Computed values

Task: estimate the HSE06 on r2SCAN geometries result for an O atom (bonded to 3 Ga; to 4 Ga without the defect; 2.87 Å from the defect) at an O vacancy holding one H (charge +1; as H on metal; the missing O was bonded to 3 Ga and 1 Zn; nearest metals Ga at 1.7 Å, Ga at 2.1 Å, Ga at 2.3 Å, Zn at 2.8 Å and Ga at 3.5 Å) in amorphous gallium-zinc oxide (5:1 Ga:Zn) (remark: such values missed their lab check; a learned potential made the glass).
Answer: ¹⁷O quadrupolar coupling constant C_Q -3.54 MHz

Q: What does DFT-r2SCAN give for the point defect Pb$_{\mathrm{C}}$ in orthorhombic Si$_{2}$CN$_{4}$ in Aea2, No. 41 (remark: this charge state isn't settled)?
A: The nearest-neighbor Pb-N distance (charge state +2) is 2.22 Å and the displacement of Pb from the lattice site in charge state +2 is 2.09 Å.

Q: What does r2SCAN on r2SCAN+rVV10 geometries give for a surface O atom (bonded to Ga and In, and to Sn of the adsorbate; 0.4 Å below the adsorbate-free surface's top heavy atom) beside the adsorbed product of the step O-H* + O-Sn(NMe2)3* → (O)2Sn(NMe2)2* + HNMe2 (earlier: Sn(NMe2)4 binds at O-H and loses NMe2 as HNMe2) on amorphous InGaZnO$_{4}$ with 6.9 OH groups/nm² (adsorbed at an areal density of 0.86/nm²) (remark: one small patch, and a learned potential made the glass; the surface is metastable, as it has a lower form; the product may have lower forms)?
A: The ground-state Bader charge of O is -1.27 e and the final-state Bader charge of O, including the core-hole charge is -0.79 e.

Q: What does ωB97X-D3(BJ) give for the SiH3N(CH3)2 + (CH3)2NNH2 → SiH3NHN(CH3)2 + HN(CH3)2 protolysis transition state in the gas phase (singlet path)?
A: The H···N separation in the nascent bond is 1.24 Å and the Mayer bond order of the forming H-N bond is 0.51.

Q: What does HSE06 on r2SCAN geometries give for an O atom (bonded to 1 Ga and 3 Zn; 3.11 Å from the defect) at interstitial H (charge -1; as a hydroxyl; nearest metals Zn at 2.4 Å, Zn at 2.5 Å, Zn at 2.5 Å, Zn at 2.8 Å and Zn at 3.1 Å) in amorphous Ga-Zn oxide (Ga:Zn = 1:5) (remark: such values missed their lab check; a learned potential made the glass; it may ionize in a larger cell; metals trap two of the electrons, and in HSE06 such forms are almost never as stable as charge +1; the sign means little, as η is near 1)?
A: The ¹⁷O quadrupolar coupling constant C_Q is -1.78 MHz.

Q: What does DFT-HSE06 give for the point defect Mo$_{\mathrm{i}}$ in hexagonal GaN (charge +3, spin 3/2, about Cs symmetry, nucleus: Ga with 4 N at 1.91 to 2.02 Å, 2.81 Å from the atom with the most spin) (remark: the isotropic part lacks core polarization)?
A: The A$_{iso}$(⁶⁹Ga) is 6.56 MHz and the dipolar hyperfine coupling T(⁶⁹Ga) (A∥ = A$_{iso}$ + 2T) is -0.37 MHz.

Q: What does RPBE//rev-vdW-DF2 give for adsorbed Ni(CO)$_{4}$ on NiSi(111) (mixed Ni/Si termination, CO precoverage 6.9 nm⁻²) (simulation cell of 1.16 nm² in the surface plane) (remark: the same calculation in rev-vdW-DF2 missed its lab check on clean surfaces; the surface itself rearranges)?
A: The adsorption energy (negative values indicate binding) is 0.40 eV.

Task: estimate the DFT-r2SCAN result for an O atom (bonded to 2 Ga and 1 Zn; 2.79 Å from the defect) (the lower in shift of 2 such) at an O vacancy with one H 3.9 Å away (charge -1; as H on metal; the missing O was bonded to 3 Ga; the metals nearest to the vacant site are Ga at 1.3 Å, Ga at 1.5 Å, Zn at 1.8 Å, Zn at 3.2 Å and Zn at 3.3 Å) in amorphous Ga-Zn oxide (Ga:Zn = 1:1) (remark: not checked against measurements; a learned potential made the glass; metals trap two of the electrons; without the cell's charged background, about 0.2 eV higher per unit of positive charge; with the core hole its sign may differ).
Answer: initial-state chemical shift of the O 1s binding energy from its mean in the defect-free film -0.25 eV and defect-induced initial-state shift in the O 1s binding energy of the same atom -0.19 eV

Q: What does transition-state theory on r2SCAN+rVV10 give for a single Ag adatom at an A step (with a square microfacet) of Al(111) (remark: this method missed its lab check on barriers)?
A: The rate constant k(25 °C) per path for terrace hops is 3.9e+10 s⁻¹.

Q: What does PBEsol ΔSCF on r2SCAN+rVV10 geometries give for a surface Ge atom (bonded to 2 Si and Ge, and to Si of the adsorbate; 1.9 Å below the adsorbate-free surface's top heavy atom) beside reacted Si2H6 (split into ClH3Si (with Cl from the slab, with no bond to the surface) and SiH3 (on Ge)) on Si0.5Ge0.5(100)-(2×1), with one Cl on each dimer atom (coverage 0.82 per nm²) (remark: its lab check passed, but had no case like this; one random arrangement of the alloy; a 3p hole stands in for the 3d one; other products may be lower)?
A: The E$_{B}$(Ge 3d5/2) (adsorbate-free surface E$_{vac}$ = 0, calibrated to one experimental line) is 34.86 eV and the Ge 3d5/2 relative binding energy (substrate line set to zero) is -0.10 eV.

Q: What does PBEsol on r2SCAN+rVV10 geometries give for a ferroelectric o-phase (Pca21) Hf$_{0.5}$Zr$_{0.5}$O$_{2}$ (001) layer between two grounded N-terminated TiN (111) contacts (ordered-alloy film of 8 cation layers, rocksalt TiN strained to the film lattice, monodomain with sharp interfaces, P relative to cubic fluorite, 1/2 O added per outermost cation at the top interface, P directed away from the top electrode) (remark: the same calculation in HSE06 missed its lab check; an electrode reconstructed)?
A: The electron barrier Φ$_{e}$ at the interface with negative bound polarization charge is 2.81 eV, the Schottky barrier for electrons Φ$_{Bn}$ (P toward the contact) is 3.99 eV, the depth of the valence-band maximum below the electrode Fermi level (P away from the interface) is 1.27 eV and the Φ$_{p}$ (P pointing toward the interface) is 0.09 eV.

Task: estimate the DFT-PBEsol result for Cl diffusion along the Σ7 (111) twist grain boundary in fcc Cu (remark: the same calculation in r2SCAN missed its lab check).
Answer: energy of substitutional Cl relative to the lowest-energy Cl configuration there 0.00 eV, excess energy of the Cl_Cu–V_Cu defect complex over the most favorable Cl state there 0.23 eV and energy penalty for Cl as an interstitial or interstitialcy relative to its most stable state there 1.67 eV

Task: estimate the rev-vdW-DF2 result for gaseous Fe2(C4H8Se2)(CO)6 (C4H8Se2 has SMILES CC(C[Se-])C[Se-]) (from the crystal with space group Pnma, 4 formula units per primitive cell).
Answer: dipole moment 5.57 D, lowest harmonic frequency ω$_{min}$ 24 cm^-1, mean Fe-C bond length 1.768 Å, mean Fe-Se bond length 2.382 Å and average bridged Fe–Fe distance 2.555 Å

Q: What does DFT-HSE06 give for the (Zn$_{\mathrm{Si}}$ + F$_{\mathrm{i}}$) complex in diamond cubic Si in Fd$\bar{3}$m, No. 227 (lowest-energy structure taken separately for each charge)?
A: The (0/-1) charge transition level above the VBM at -1.5% hydrostatic volume change is 0.449 eV, the (0/-1) charge transition level above the VBM at +1.5% hydrostatic volume change is 0.449 eV, the defect level (0/-1) above E$_{v}$ with +2% biaxial strain in the (001) plane, in the energetically preferred orientation is 0.289 eV, the ε(0/-1) − E$_{VBM}$ for the lowest-energy orientation under [110] uniaxial stress at -1% strain is 0.402 eV and the ε(0/-1) − E$_{VBM}$ for the lowest-energy orientation under [110] uniaxial stress at +1% strain is 0.423 eV.

Q: What does ωB97M-V//ωB97X-D3(BJ) give for the gas-phase dissociation Hf(EtCp)(NMe2)3⁺ → Hf(EtCp)(NMe2)2 + NMe2⁺ (rearranged) (remark: not checked against measurements)?
A: The fragmentation energy at 0 K is 2.98 eV.

Q: What does PBEsol ΔSCF on r2SCAN+rVV10 geometries give for an N atom (bonded to 2 C and Si, and to Hf of the surface; one of 2 alike) of intact adsorbed SiMe2(NMe2)2 on amorphous HfO2 with 6.7 F per nm² (coverage 0.84 per nm²) (remark: its lab check passed, but had no case like this; one small patch, and a learned potential made the glass; the surface is metastable, as it has a lower form)?
A: The E$_{B}$(N 1s) (adsorbate-free surface E$_{vac}$ = 0, calibrated to one experimental line) is 405.33 eV.

Q: What does DFT-r2SCAN give for an O atom (bonded to 3 In; 3.79 Å from the defect) at an O vacancy holding one H (charge +1; as H on metal; the missing O was bonded to 4 In; nearest metals In at 2.2 Å, In at 2.3 Å, In at 2.3 Å, In at 2.6 Å and In at 3.9 Å) in amorphous-phase In$_{2}$O$_{3}$ (remark: not checked against measurements; a learned potential made the glass; without the cell's charged background, about 0.2 eV higher per unit of positive charge; with the core hole its sign may differ)?
A: The initial-state chemical shift of the O 1s binding energy from its mean in the defect-free film is -0.07 eV and the defect-induced initial-state shift in the O 1s binding energy of the same atom is 0.16 eV.

Task: estimate the DFT-r2SCAN result for the point defect Ag$_{\mathrm{Si}}$ in quartz (SiO$_{2}$) in P3$_{2}$21, No. 154 (total magnetization (μB): 1 for q = -2, 0 for q = -3, metastable minimum for q = -3) (remark: an unsure charge correction; one vibration describes it poorly; such barriers missed their lab check, and real ones can be far lower).
Answer: classical electron capture barrier at charge -2 from the configuration coordinate diagram 0.01 eV and Marcus barrier height for electron trapping at the defect with charge -2 0.02 eV

Q: What does RPBE//r2SCAN+rVV10 give for the reaction O-AlMe(OiPr)* + H2O → O-Al(OH)(OiPr)* + CH4 (co-reactant's ligand exchange; following O-H* + AlMe2(OiPr) → O-AlMe(OiPr)* + CH4; the grafted Al is bonded to two O of the surface) on hydroxylated monoclinic-phase ZrO$_{2}$($\bar{1}$11) at 4.5 bridging OH per nm² (periodic cell with a 1.33 nm² cross section) (remark: r2SCAN+rVV10 missed its lab check on barriers; a higher saddle may lie on the way; the barrier may be largely the molecule's release from another site)?
A: The activation energy from the adsorbed state is 1.50 eV, the transition-state energy relative to the separated reactants is 0.84 eV and the reverse barrier from the adsorbed products is 1.98 eV.

Q: What does r2SCAN ΔSCF give for the point defect Fe$_{\mathrm{i}}$ in corundum (Al$_{2}$O$_{3}$) (charge +2, atom: O with 4 Al at 1.89 to 2.06 Å and 1 Fe at 1.95 Å, 2.0 Å from the defect) (remark: such values missed their lab check; the ground state's spin is unsure)?
A: The O 1s core-level shift (CLS) referenced to the ideal bulk crystal is 1.28 eV, the O 1s BE shift due to initial-state effects, relative to the perfect lattice is 1.65 eV and the core-hole screening component of the oxygen 1s XPS chemical shift vs. the defect-free crystal is -0.37 eV.

Task: estimate the ωB97M-V/C-PCM//B3LYP-D4 with no outer waters result for the reaction of [VO(C$_{6}$H$_{5}$O$_{2}$)(OH)(H$_{2}$O)$_{2}$]⁺ with C$_{6}$H$_{6}$O$_{2}$ in water to give [VO(C$_{6}$H$_{5}$O$_{2}$)$_{2}$(H$_{2}$O)$_{2}$]⁺ and H$_{2}$O (ligand, in any protonation state: catecholate) (remark: not checked against measurements, and ωB97M-V/SMD's mean absolute error on binding constants is 9.3 log units).
Answer: logarithmic equilibrium constant log K at 25 °C 0.0

Task: estimate the PBEsol on HSE06 geometries result for the (Al$_{\mathrm{Mg}}$ + V$_{\mathrm{Mg}}$) complex in B1 MgO (charge +1, spin 1, about C2v symmetry, nucleus: O with 6 Mg at 2.08 to 2.16 Å, 2.93 Å from the atom with the most spin, mean of 4 alike).
Answer: ¹⁷O A$_{iso}$ -0.61 MHz, ¹⁷O dipolar hyperfine coupling T (A∥ = a$_{iso}$ + 2T) -3.14 MHz, ¹⁷O quadrupole coupling constant -0.72 MHz and N↑ − N↓ in the atom's Voronoi cell 0.040 electrons

Q: What does r2SCAN ΔSCF on r2SCAN+rVV10 geometries give for a C atom (bonded to H and 2 N; C-N 1.33 to 1.34 Å) of intact adsorbed 1,2,4-triazole on hydroxylated anatase TiO2(001), with 4.7 terminal OH per nm² (coverage 0.78 per nm²) (remark: the real surface's full reconstruction is left out)?
A: The E$_{B}$(C 1s) (adsorbate-free surface E$_{vac}$ = 0, calibrated to one experimental line) is 291.92 eV.

Task: estimate the TASK on r2SCAN geometries result for the intrinsic stacking fault on (111) in BeTe in F-43m (repeated every 46 Å) (remark: not checked against measurements).
Answer: theoretical band gap of the perfect crystal 3.165 eV

Task: estimate the PBE0-D3(BJ)//ωB97X-D3(BJ) result for the gas-phase dissociative electron attachment e⁻ + Sn(Me-amd)2 → Sn(Me-amd) + Me-amd⁻ (Me-amd: N,N'-dimethylacetamidinato) (remark: not checked against measurements).
Answer: thermodynamic threshold energy at 0 K 1.40 eV

Task: estimate the r2SCAN ΔSCF on HSE06 geometries result for an O atom (bonded to 1 H at 1.00 Å and 2 Ge at 1.81 to 2.06 Å; bonded to the added H; 1.9 Å into the amorphous GeO2 from the interface) at interstitial H (charge -1; 1.0 Å into the amorphous GeO2 from the interface) in a stack of GeO$_{2}$ layer on the (001) surface of germanium (remark: atoms' shifts narrowly missed their lab check; one small model of the interface; includes a wider rearrangement of the stack; atoms move off their sites; the H stays a proton, with its electrons on the stack's own atoms).
Answer: ΔE$_{B}$(O 1s) referenced to the average line position inside the a-GeO$_{2}$ layer without the defect -0.12 eV

Task: estimate the DFT-r2SCAN result for P on Si's site near Si on Ti's site in orthorhombic TiSi in Pnma, No. 62.
Answer: displacement of the P atom from the nearest ideal Si lattice site 0.03 Å

Task: estimate the PBEsol on HSE06 geometries result for As on Ge's site next to a vacancy of Ge in rutile GeO2 in P42/mnm (charge -2, spin 1/2, about C1 symmetry, nucleus: O with 3 Ge at 1.87 to 1.92 Å, 2.65 Å from the atom with the most spin).
Answer: ¹⁷O A$_{iso}$ -0.15 MHz, ¹⁷O dipolar hyperfine coupling T (A∥ = a$_{iso}$ + 2T) -5.42 MHz, ¹⁷O quadrupole coupling constant 7.00 MHz and N↑ − N↓ in the atom's Voronoi cell 0.030 electrons

Task: estimate the RPBE result for diffusion of the pair of substitutional Cl and a vacancy on N sites along the Σ3 (111)[1-10] symmetric tilt grain boundary in rock-salt TiN (remark: not checked against measurements).
Answer: migration barrier along [1$\bar{1}$0] 2.88 eV, migration barrier along [11$\bar{2}$] 2.88 eV, lowest-direction migration energy relative to bulk -0.44 eV and migration barrier in the easiest direction minus the bulk's, plus the segregation energy -0.87 eV

Q: What does ωB97M-V/SMD//B3LYP-D4 give for the HF-assisted oxidation by H$_{2}$O$_{2}$ in water of the Ge-Si bond in a GeH(SiH$_{3}$)(OH)-SiH$_{3}$ cluster representing SiGe (nonconcerted oxidation, 3 additional explicit H₂O, 1 M preformed etchant complex) (remark: this method missed its lab check; ωB97M-V's barriers for Ge and SiGe are far above those from measured etch rates)?
A: The ΔG‡(25 °C, largest rise from reactants or any earlier minimum) is 76.5 kJ/mol and the log₁₀(k$_{TST}$/s⁻¹) per bond (25 °C, [preassociated etchant] = 1 M) is -0.6.

Q: What does ωB97M-V/C-PCM//B3LYP-D4 give for the wet-etch step in which aqueous F⁻ breaks the Si-O bond of the SiO$_{2}$ cluster model SiF$_{3}$-OSiH$_{3}$ (cluster-continuum, 1 added explicit waters, etchant at 1 M, addition–elimination via an adduct) (remark: this method missed its lab check; the change with temperature is unreliable; with so few waters the barrier may be far off)?
A: The log10 of the per-bond transition state theory rate in s⁻¹ at 80 °C in 1 M etchant is 1.7.

Task: estimate the r2SCAN molecular dynamics result for the recoil ejection of O from the surface of clean monoclinic WO$_{3}$(001) surface (outermost O atom with 1 O-W bond to the surface, recoil along the outward surface normal, 1.08 nm² cell, 0 K) (remark: not checked against measurements; from the kinematics of one elastic head-on hit from behind, so not a sputtering threshold).
Answer: He ion energy required to give the threshold recoil in a head-on elastic collision 12.6 eV, Ne ion energy required to give the threshold recoil in a head-on elastic collision 8.19 eV, Ar ion energy required to give the threshold recoil in a head-on elastic collision 9.90 eV, Kr ion energy required to give the threshold recoil in a head-on elastic collision 15.0 eV, Xe ion energy required to give the threshold recoil in a head-on elastic collision 20.9 eV and min. e-beam energy for threshold recoil 55.9 keV